{"formula": "VRuRhZn", "sg": "F4̄3m, no. 216", "xc": "MACE-MPA-0 (machine-learned potential)", "shear modulus (Hill average) [GPa]": 71.65, "Young's modulus (Hill average) [GPa]": 193.9, "elastic constant C11 [GPa]": 274.4, "elastic constant C12 [GPa]": 193.2, "elastic constant C44 [GPa]": 104.8, "Poisson's ratio (Hill average)": 0.353}
{"formula": "Pd₇Cu₃", "sg": "C2/m, no. 12", "xc": "BEEF-vdW", "density of states within about 0.4 eV of the Fermi level [states/eV per atom]": 1.012}
{"formula": "Co₃Al₄", "sg": "R3̄m, no. 166", "xc": "EAM (force field)", "volume [Å³/atom]": 12.8}
{"formula": "InAl₃P₂Sb₂", "sg": "Cm, no. 8", "xc": "rSCAN", "hole mass (harmonic mean over directions) [m_e]": 0.232}